V<sub>Mn</sub><sup>0</sup> in rhombohedral MnCaF<sub>6</sub> (R-3) was studied in r²SCAN+U, where its total magnetic moment change ΔM upon vacancy formation equals -3 μ_B. The (012) surface of ZrTiIr (Pnma) was studied in r2SCAN meta-GGA, where its E<sub>surf</sub> equals 2.20 J/m2.